Calculated properties

ZrSi2-type HfSi2 was studied in PBE, where its density of states within about 0.2 eV of the Fermi level equals 0.220 states/eV per atom.
V3B2 (100) (space group P4/mbm, No. 127) (film thickness 11.4 Å) was studied in LDA, where its density of states within about 0.2 eV of the Fermi level equals 0.641 states/eV per atom.
Within PBEsol, TiSb2 (space group I4/mcm) (remark: doubtful) is found to have a density of states within about 0.2 eV of the Fermi level of 0.284 states/eV per atom.
CoMn (11-20) (space group P-6m2, No. 187) (film thickness 4.9 Å) was studied in r²SCAN (remark: doubtful), where its density of states within about 0.2 eV of the Fermi level equals 1.798 states/eV per atom.
Within LDA, CuTi (11-20) (space group P-6m2, No. 187) (film thickness 4.0 Å) is found to have a density of states within about 0.2 eV of the Fermi level of 1.283 states/eV per atom.
The (001) surface of PtSn4 (space group Ccce) (9.6 Å film) was studied in PBEsol, where its density of states within about 0.2 eV of the Fermi level equals 0.567 states/eV per atom.
Mo2WTa (110) (space group Fm-3m, No. 225) (film thickness 9.0 Å) was studied in r²SCAN+rVV10 (remark: doubtful), where its density of states within about 0.2 eV of the Fermi level equals 0.637 states/eV per atom.
Within rVV10+SOC, a 2D sheet of PtTiSe2Te2 (space group P3m1, No. 156) (layer number N = 1) is found to have a density of states within about 0.2 eV of the Fermi level of 0.402 states/eV per atom.
Within r²SCAN+D3(BJ), a 2D sheet of WNbS2Se2 (space group Cm, No. 8) (2 layers thick) is found to have a density of states within about 0.2 eV of the Fermi level of 0.464 states/eV per atom.
Within PBE, Ti2OS2 (11-20) (space group P-6m2, No. 187) (film thickness 8.4 Å) is found to have a density of states within about 0.2 eV of the Fermi level of 0.346 states/eV per atom.
Within r²SCAN, Li2PdAl (space group F-43m) is found to have a density of states within about 0.2 eV of the Fermi level of 0.354 states/eV per atom and a mean Fermi velocity of 8.872 10⁵ m/s.
NbTa2CN2 (010) (space group Amm2, No. 38) (film thickness 13.7 Å) was studied in BLYP, where its density of states within about 0.2 eV of the Fermi level equals 0.396 states/eV per atom.